Relaxed structures from a DFT study of an adlayer of CH3C on Al/Cu-terminated η2-CuAl(001) (axes b < c < a)

They can include metastable forms and reference structures, such as a clean host or a free molecule. Learned potentials proposed many of the starting structures, and made any amorphous part.

A slab (Al60C24Cu55H36), relaxed in rev-vdW-DF2 with the first 80 atoms held:
175
Lattice="11.861 0 0 -5.7262 10.3872 0 0 0 27.5" pbc="T T F"
Al 3.222 1.439 6
Cu 5.719 1.651 6.026
Al -0.295 3.516 6
Cu 2.202 3.728 6.026
Al 8.048 5.594 6
Cu -1.315 5.806 6.026
Al 4.531 7.671 6
Cu 7.028 7.883 6.026
Al 1.013 9.749 6
Cu 3.511 9.961 6.026
Al 8.217 1.863 6.053
Al 4.699 3.94 6.053
Al 1.182 6.018 6.053
Al -2.335 8.095 6.053
Al 6.008 10.173 6.053
Cu 1.074 1.818 7.314
Cu 9.417 3.895 7.314
Cu 5.9 5.973 7.314
Cu 2.382 8.05 7.314
Cu -1.135 10.128 7.314
Cu 10.333 1.429 7.399
Cu 6.815 3.507 7.399
Cu 3.298 5.584 7.399
Cu -0.219 7.662 7.399
Cu -3.737 9.739 7.399
Al 5.745 1.694 8.638
Al 2.228 3.772 8.638
Al -1.29 5.849 8.638
Al 7.054 7.926 8.638
Al 3.536 10.004 8.638
Al 2.954 0.985 8.86
Al -0.563 3.063 8.86
Al 7.78 5.14 8.86
Al 4.263 7.217 8.86
Al 0.745 9.295 8.86
Al 0.163 0.276 9.083
Al 8.507 2.353 9.083
Al 4.989 4.431 9.083
Al 1.472 6.508 9.083
Al -2.046 8.586 9.083
Cu 7.436 0.541 10.321
Cu 3.919 2.618 10.321
Cu 0.401 4.696 10.321
Cu -3.116 6.773 10.321
Cu 5.227 8.851 10.321
Cu 4.834 0.152 10.406
Cu 1.317 2.229 10.406
Cu -2.201 4.307 10.406
Cu 6.143 6.384 10.406
Cu 2.625 8.462 10.406
Al 9.552 0.107 11.668
Cu 0.189 0.319 11.694
Al 2.686 0.531 11.72
Al 6.035 2.185 11.668
Cu 8.532 2.397 11.694
Al -0.832 2.608 11.72
Al 2.517 4.262 11.668
Cu 5.015 4.474 11.694
Al 7.512 4.686 11.72
Al -1 6.34 11.668
Cu 1.497 6.551 11.694
Al 3.995 6.763 11.72
Al -4.518 8.417 11.668
Cu -2.02 8.629 11.694
Al 0.477 8.841 11.72
Cu 7.404 0.486 12.982
Cu 3.886 2.564 12.982
Cu 0.369 4.641 12.982
Cu -3.148 6.718 12.982
Cu 5.195 8.796 12.982
Cu 4.802 0.097 13.067
Cu 1.284 2.175 13.067
Cu -2.233 4.252 13.067
Cu 6.111 6.33 13.067
Cu 2.593 8.407 13.067
Al 0.214 0.362 14.305
Al 8.557 2.44 14.305
Al 5.04 4.517 14.305
Al 1.523 6.595 14.305
Al -1.995 8.672 14.305
Al -1.254 5.923 14.475
Al 7.095 7.873 14.528
Al 5.76 1.69 14.551
Al 3.503 9.986 14.613
Al 2.941 0.937 14.706
Al 2.048 3.839 14.737
Al 4.268 7.203 14.654
Al -0.63 3.249 14.827
Al 7.784 5.134 14.759
Al 0.765 9.381 14.867
Cu 4.032 2.881 15.779
Cu 5.423 9.121 15.769
Cu 10.332 1.315 15.95
Cu 7.739 0.953 15.984
Cu 3.407 5.379 16.027
Cu -0.248 7.513 15.97
Cu -3.94 9.544 16.019
Cu 6.574 3.394 16.114
Cu -2.888 7.058 16.095
Cu 1.214 5.159 17.023
Al -1.291 5.285 17.13
Cu 2.95 0.893 17.235
Cu 4.222 7.591 17.204
Al -1.563 9.081 17.229
Cu 0.027 2.917 17.253
Cu 7.747 5.284 17.304
Al 8.834 2.805 17.487
Cu 0.737 10.258 17.592
Al 0.091 0.311 17.736
C 6.984 2.017 17.663
Al 1.656 7.728 17.66
Al 6.685 7.739 17.683
C -3.322 8.418 17.686
C 0.009 6.623 17.816
Al 2.554 3.225 17.857
Al 4.907 4.922 17.945
C 2.966 6.182 17.857
Al 3.609 10.045 17.905
Al 5.034 2.032 17.965
C 10.165 1.48 18.113
C 1.404 1.66 18.374
C 9.247 4.524 18.363
C 4.657 0.138 18.483
C 5.324 9.016 18.48
C 6.441 5.977 18.59
C 2.007 9.287 18.793
C 4.162 3.456 19.001
C 7.15 2.206 19.214
C -3.506 8.586 19.216
C -0.408 6.954 19.252
C 2.805 6.044 19.392
H -1.482 6.822 19.426
H 7.328 3.26 19.47
H -0.158 7.986 19.531
H -3.519 9.651 19.479
H 7.961 1.595 19.632
C 10.523 1.748 19.598
H -4.437 8.178 19.644
H 2.211 5.164 19.691
H 6.266 1.914 19.814
H -0.835 2.706 19.768
H 2.294 6.924 19.823
H -2.709 8.107 19.799
C 1.574 1.748 19.912
C -2.423 4.636 19.865
H 3.758 5.971 19.943
H 11.166 0.978 20.047
H 0.107 6.301 19.979
C 5.064 8.845 19.998
C -1.183 10.361 19.996
C 6.583 5.912 20.105
H 9.617 1.765 20.228
H 2.619 1.903 20.189
H -1.362 4.551 20.156
H -2.749 5.614 20.25
H 4.572 7.894 20.244
C 1.869 9.344 20.306
H 3.621 0.427 20.385
H 1.024 2.59 20.364
H -1.195 9.321 20.355
H 4.419 9.632 20.42
H 5.365 0.47 20.541
H 1.232 0.847 20.453
C 4.25 3.466 20.541
H 8.896 3.88 20.456
H 6.775 4.888 20.459
H 7.388 6.538 20.524
H 5.662 6.232 20.623
H 5.995 8.883 20.593
H 0.883 9.025 20.678
H 2.052 10.344 20.74
H 2.592 8.674 20.803
H 5.169 3.942 20.912
H 4.25 2.461 20.994
H 3.416 4.007 21.025

A slab (Al60C24Cu55H36), relaxed in rev-vdW-DF2 with the first 80 atoms held:
175
Lattice="11.861 0 0 -5.7262 10.3872 0 0 0 27.5" pbc="T T F"
Al 3.222 1.439 6
Cu 5.719 1.651 6.026
Al -0.295 3.516 6
Cu 2.202 3.728 6.026
Al 8.048 5.594 6
Cu -1.315 5.806 6.026
Al 4.531 7.671 6
Cu 7.028 7.883 6.026
Al 1.013 9.749 6
Cu 3.511 9.961 6.026
Al 8.217 1.863 6.053
Al 4.699 3.94 6.053
Al 1.182 6.018 6.053
Al -2.335 8.095 6.053
Al 6.008 10.173 6.053
Cu 1.074 1.818 7.314
Cu 9.417 3.895 7.314
Cu 5.9 5.973 7.314
Cu 2.382 8.05 7.314
Cu -1.135 10.128 7.314
Cu 10.333 1.429 7.399
Cu 6.815 3.507 7.399
Cu 3.298 5.584 7.399
Cu -0.219 7.662 7.399
Cu -3.737 9.739 7.399
Al 5.745 1.694 8.638
Al 2.228 3.772 8.638
Al -1.29 5.849 8.638
Al 7.054 7.926 8.638
Al 3.536 10.004 8.638
Al 2.954 0.985 8.86
Al -0.563 3.063 8.86
Al 7.78 5.14 8.86
Al 4.263 7.217 8.86
Al 0.745 9.295 8.86
Al 0.163 0.276 9.083
Al 8.507 2.353 9.083
Al 4.989 4.431 9.083
Al 1.472 6.508 9.083
Al -2.046 8.586 9.083
Cu 7.436 0.541 10.321
Cu 3.919 2.618 10.321
Cu 0.401 4.696 10.321
Cu -3.116 6.773 10.321
Cu 5.227 8.851 10.321
Cu 4.834 0.152 10.406
Cu 1.317 2.229 10.406
Cu -2.201 4.307 10.406
Cu 6.143 6.384 10.406
Cu 2.625 8.462 10.406
Al 9.552 0.107 11.668
Cu 0.189 0.319 11.694
Al 2.686 0.531 11.72
Al 6.035 2.185 11.668
Cu 8.532 2.397 11.694
Al -0.832 2.608 11.72
Al 2.517 4.262 11.668
Cu 5.015 4.474 11.694
Al 7.512 4.686 11.72
Al -1 6.34 11.668
Cu 1.497 6.551 11.694
Al 3.995 6.763 11.72
Al -4.518 8.417 11.668
Cu -2.02 8.629 11.694
Al 0.477 8.841 11.72
Cu 7.404 0.486 12.982
Cu 3.886 2.564 12.982
Cu 0.369 4.641 12.982
Cu -3.148 6.718 12.982
Cu 5.195 8.796 12.982
Cu 4.802 0.097 13.067
Cu 1.284 2.175 13.067
Cu -2.233 4.252 13.067
Cu 6.111 6.33 13.067
Cu 2.593 8.407 13.067
Al 0.214 0.362 14.305
Al 8.557 2.44 14.305
Al 5.04 4.517 14.305
Al 1.523 6.595 14.305
Al -1.995 8.672 14.305
Al -1.268 5.872 14.543
Al 7.041 7.931 14.53
Al 5.69 1.747 14.614
Al 2.313 3.719 14.562
Al 3.587 9.976 14.586
Al 7.751 5.13 14.723
Al 0.723 9.255 14.732
Al 3.039 1.08 14.797
Al -0.585 3.013 14.83
Al 4.343 7.316 14.849
Cu 7.579 0.801 15.774
Cu 3.111 5.561 15.815
Cu -3.706 9.591 15.754
Cu 0.645 4.913 15.86
Cu -2.97 7.098 15.99
Cu 6.76 3.349 16.147
Cu -0.479 7.566 16.115
Cu 5.686 9.237 16.111
Cu 10.226 1.191 16.168
Cu 4.158 3.216 16.226
Cu 8.124 5.098 17.176
Cu 3.259 1.224 17.323
Cu -0.409 3.018 17.448
Al -1.255 5.419 17.378
Cu 0.644 9.291 17.387
Cu 4.186 7.949 17.467
Al 8.876 2.731 17.702
Al 2.04 3.645 17.654
Al 7.099 7.591 17.727
Al -2.099 9.116 17.704
Al 0.975 0.044 17.827
C 5.479 3.458 17.779
C 4.926 10.086 17.762
Al 6.236 1.511 17.863
Al 4.435 5.237 17.914
Al 1.765 6.634 17.873
Al 2.914 10.309 17.876
C -0.223 6.941 18.089
C 4.869 0.153 18.305
C 1.413 1.894 18.292
C 2.409 8.455 18.405
C 5.536 6.73 18.514
C 9.149 4.635 18.831
C 2.635 5.087 18.83
C -3.744 8.891 18.817
C 7.974 1.473 18.899
C -1.525 3.905 18.953
C 5.383 3.417 19.338
C 5.161 10.372 19.273
H 10.744 1.053 19.483
C -0.668 7.26 19.517
H 4.42 2.976 19.641
H -1.761 7.349 19.628
H 6.15 10.091 19.698
C 1.719 1.879 19.818
H 6.179 2.829 19.825
H 5.433 4.406 19.836
H 8.223 6.293 19.841
C 4.872 0.142 19.863
H -0.234 8.177 19.934
C 2.352 8.53 19.943
H 4.458 9.814 19.915
H 2.521 1.162 20.038
C 8.421 5.226 20.009
C 5.433 6.898 20.03
H 7.442 4.742 20.121
H 2.064 2.84 20.22
H 0.199 3.647 20.208
H -0.36 6.442 20.196
H 4.601 1.115 20.307
C -0.885 3.698 20.299
H 5.351 7.953 20.343
H 2.059 9.522 20.325
H -1.538 9.798 20.309
H 0.147 10.291 20.258
H 0.858 1.573 20.44
C 8.096 1.64 20.426
C 2.511 5.136 20.367
H 1.66 7.806 20.402
H 3.334 8.303 20.396
C -3.764 8.866 20.362
H 4.569 6.381 20.469
H 6.318 6.515 20.565
H -1.216 2.744 20.741
H 8.178 2.695 20.743
H 1.493 4.917 20.73
H 2.756 6.117 20.796
H -3.059 8.132 20.792
H -4.745 8.607 20.784
H -3.492 9.829 20.819
H 8.985 1.138 20.851
H 3.179 4.415 20.878
H 7.236 1.232 20.985
H -1.134 4.491 21.022
H 8.957 5.122 20.964
